Calculated properties

Within DFT-HSE06, the As_Ga defect in zinc-blende gallium(III) phosphide (charge -1, spin 1/2, about C3v symmetry, nucleus: P with 4 Ga at 2.36 Å, 5.91 Å from the atom with the most spin, mean of 6 alike) (remark: the isotropic part lacks core polarization) is found to have an isotropic ³¹P hyperfine coupling a of 21.8 MHz and an axial ³¹P hyperfine coupling b (A∥ = a + 2b) of 1.41 MHz.